At the ωB97X-D3(BJ) level, gaseous Te(NEtMe)2⁺ (doublet, cation of: bis(ethylmethylamido)tellurium) (remark: the ion is at best metastable) shows a Hirshfeld charge of the tellurium atom of 0.57 e, a least positive Hirshfeld charge on one ethylmethylamido ligand of 0.12 e, a most positive Hirshfeld charge on one ethylmethylamido ligand of 0.31 e, a Hirshfeld atomic spin population of tellurium of 0.43, a lowest Hirshfeld spin population on one ethylmethylamido ligand of 0.04 and a highest Hirshfeld spin population on one ethylmethylamido ligand of 0.53. According to ωB97X-D3(BJ), gaseous Te(NH2)(NHtBu)⁺ (doublet, cation of: amido(tert-butylamido)tellurium) (remark: the ion is at best metastable) has a Hirshfeld charge of the tellurium atom of 0.62 e, a Hirshfeld charge of the amido ligand of 0.04 e, a Hirshfeld partial charge on the NHC(CH3)3 group of 0.33 e, a Hirshfeld atomic spin population of tellurium of 0.52, a Hirshfeld spin population on the NH2 ligand of 0.02 and a Hirshfeld spin density on the tert-butylamido group of 0.46.